Simulation summary

## a free-standing (100) film of 6 cation layers cut from antipolar orthorhombic (Pbca) ZrO2, indexed on a 10.1 × 5.3 × 5.1 Å cell, with 2 HCl taken up on each face per 27 Å² cell
HSE06 on r2SCAN+rVV10 geometries results
remark: not checked against measurements; the bare film is only metastable; sensitive to the arrangement of H
change in ionisation energy from the bare film (from the bulk band edge, mean of both faces): 1.12 eV

## a free-standing (100) film of 6 cation layers cut from antipolar orthorhombic (Pbca) HfO2, indexed on a 10.0 × 5.2 × 5.0 Å cell, with 1 H2O taken up on each face per 26 Å² cell
r2SCAN+rVV10 results
remark: not checked against measurements; the bare film is only metastable; sensitive to the arrangement of H
change in ionisation energy from the bare film (from the bulk band edge, mean of both faces): -0.91 eV